Computed values

formula; space group; case; theory; remark; result
MgScAu2Si2; P-6m2; neutral Si vacancy, 24-atom cell; r2SCAN; -; density of states within about 0.4 eV of the Fermi energy 0.343 states/eV per atom
Cr3Hf4C2N5; R3m; -; LDA; -; "density of states within about 0.4 eV of the Fermi energy 0.428 states/eV per atom; spin polarization near the Fermi level 27.18 %; maximum spin magnetic moment on a single atom 2.009 μ_B"
Sn4AlAg3Sr2; P-4m2; neutral Ag vacancy defect (5-fold site), 30-atom cell; HSEsol; -; density of states within about 0.4 eV of the Fermi energy 0.264 states/eV per atom
In6Zr5Y; Immm; -; PBEsol; -; "density of states within about 0.4 eV of the Fermi energy 0.725 states/eV per atom; modulus of rigidity (Hill average) 47.34 GPa; Hill-averaged Young's modulus 121.8 GPa; Hill-averaged Poisson ratio 0.287; v_L (polycrystal) 4.499 km/s; speed of sound (shear waves, polycrystal) 2.460 km/s"
Pt2SSeTe2; P-3m1; S-site As, 1 in 6; rev-vdW-DF2; -; density of states within about 0.4 eV of the Fermi energy 0.382 states/eV per atom
Hf2Se3; P-31c; neutral Hf vacancy defect (site 2 of 3), 40-atom cell; PBEsol; -; density of states within about 0.4 eV of the Fermi energy 0.388 states/eV per atom
La4GeAs2; I-42d; As-site Sb, 1 in 8; BEEF-vdW; -; density of states within about 0.4 eV of the Fermi energy 0.864 states/eV per atom
TiZr4Hf3N8; Cm; neutral Hf vacancy defect (site 3 of 3), 48-atom cell; PBEsol; -; density of states within about 0.4 eV of the Fermi energy 0.297 states/eV per atom
GaPtV6; Pm-3; neutral vanadium vacancy defect, 32-atom cell; r2SCAN+D3(BJ)-ATM; -; density of states within about 0.4 eV of the Fermi energy 1.069 states/eV per atom
Y3Pt8Cu; Cm; neutral Cu-on-Pt antisite (site 1 of 4), 36-atom cell; PBEsol; -; density of states within about 0.4 eV of the Fermi energy 0.564 states/eV per atom
Al9NiPt5; P3m1; neutral antisite Ni on the Al sublattice (site 3 of 9), 45-atom cell; HSE12; -; density of states within about 0.4 eV of the Fermi energy 0.181 states/eV per atom
Pd3Pt12V; P4/mmm; Pt-site Au (site 3 of 5), 8.33% Au; TASK; -; density of states within about 0.4 eV of the Fermi energy 1.233 states/eV per atom
Au3InGaSn; P21/m; neutral Au vacancy (next to 3 Au, 3 Ga, 3 In and 1 Sn), 24-atom cell; optB86b-vdW; -; density of states within about 0.4 eV of the Fermi energy 0.361 states/eV per atom
Y2RhSi2; C2/m; Ag substituting for Rh, 1 in 6; r2SCAN; -; density of states within about 0.4 eV of the Fermi energy 0.578 states/eV per atom
Pt3Ti2Zr3; P63/mcm; neutral Zr interstitial, 32-atom cell; LDA; -; density of states within about 0.4 eV of the Fermi energy 1.094 states/eV per atom
RuTaBa2O6; Cmmm; O-site Cl (next to 2 Ru), 1 in 18; PBEsol; doubtful: it relaxed to a cell whose proportions differ from the given one's by over 8%; "density of states within about 0.4 eV of the Fermi energy 0.245 states/eV per atom; spin polarization near the Fermi level -11.72 %; net μ_spin per cell 2.055 μ_B; maximum spin magnetic moment on a single atom 0.667 μ_B"
Pt3ZrMg2; P4/mmm; -; r2SCAN; -; density of states within about 0.4 eV of the Fermi energy 0.459 states/eV per atom
Mo7V5; C2/m; -; r2SCAN+SOC; -; density of states within about 0.4 eV of the Fermi energy 0.680 states/eV per atom
AgRuO4; C2/c; Ru-site Co, 1 in 4; r2SCAN+rVV10; -; density of states within about 0.4 eV of the Fermi energy 0.403 states/eV per atom
Ga3AlN3P; P3m1; -; r2SCAN+D4; -; density of states within about 0.4 eV of the Fermi energy 0.044 states/eV per atom
TaZr4Hf3N8; R-3m; Zr-site Sc (site 1 of 2), 1 in 8; r2SCAN; -; density of states within about 0.4 eV of the Fermi energy 0.312 states/eV per atom
WMo7; P4/mmm; neutral W vacancy, 32-atom cell; r2SCAN+SOC; doubtful; density of states within about 0.4 eV of the Fermi energy 0.567 states/eV per atom
Pd9HfMg2; P4/mmm; -; HSE12s; -; density of states within about 0.4 eV of the Fermi energy 0.500 states/eV per atom
Hf2MoPt; P4/mmm; W substituting for Hf, 1 in 16; N12; -; density of states within about 0.4 eV of the Fermi energy 0.665 states/eV per atom
gamma-titanium aluminide; -; Al-site Mo, 1 in 16; HSE06; -; density of states within about 0.4 eV of the Fermi energy 0.595 states/eV per atom
PdHf2H2; I4/mmm; neutral Pd vacancy defect, 25-atom cell; r2SCAN+D3(BJ)+SOC; -; density of states within about 0.4 eV of the Fermi energy 0.546 states/eV per atom
CV2; P-3m1; vanadium-site Fe, 1 in 18; r2SCAN; -; density of states within about 0.4 eV of the Fermi energy 0.562 states/eV per atom
AlPtHf; P-62c; Hf-site Sc, 1 in 12; HSE06; -; density of states within about 0.4 eV of the Fermi energy 0.297 states/eV per atom
Zn3Zr3N; Fd-3m; Zn-site Sb (12-fold site), 1 in 12; r2SCAN+D3(BJ)-ATM; -; density of states within about 0.4 eV of the Fermi energy 0.578 states/eV per atom
Sc6NiZn5; Cmmm; -; vdW-DF; -; density of states within about 0.4 eV of the Fermi energy 0.822 states/eV per atom
Bi6In12Ag; R-3; -; BEEF-vdW; -; density of states within about 0.4 eV of the Fermi energy 0.497 states/eV per atom
PtNi3; P63/mmc; Mn substituting for Ni, 1 in 18; r2SCAN; -; "density of states within about 0.4 eV of the Fermi energy 1.071 states/eV per atom; spin polarization near the Fermi level -69.63 %; net μ_spin per cell 19.89 μ_B; maximum spin magnetic moment on a single atom 3.811 μ_B"